We ran RPBE on Ru migration along the Ti-terminated Ir(111)/TiN(111) coincidence interface (matched at 16:13 surface cells, rotated by 13.9°, TiN strained by 0.8% and 0.8%) (remark: the same calculation in r2SCAN missed its lab check; an idealized interface; metastable, as the host can rebuild around the defect) and found that its ΔE(Ru_Ir–V_Ir) vs. the lowest-energy Ru configuration there is 1.13 eV.